When Nb3WPt2Al6 (R3m) is calculated with BLYP (remark: doubtful: it includes the strain energy of another functional's geometry), the mixing enthalpy with respect to R-3m W2PtAl3 and R-3m Nb2PtAl3 is -17.64 meV per atom.